First-principles data

excess Al atom in non-crystalline Na₂Si₂O₅, charge +3, mean over cells' lowest sites
functional: DFT-r2SCAN
remark: a learned potential made the glass
Bader charge on the Al atom: 2.59 e
spin moment of the whole cell (N↑ − N↓): 0 μ_B

bare (0001) surface of α-Al₂O₃, surface Al atom (bonded to 3 O, and to O of the adsorbate; 0.3 Å above the adsorbate-free surface's top heavy atom) beside intact adsorbed H2O2, coverage 0.73 per nm²
functional: r2SCAN on r2SCAN+rVV10 geometries
ground-state partial charge on Al from Bader analysis: 2.47 e
Bader atomic charge q(Al) in the core-hole final state, hole charge counted: 2.96 e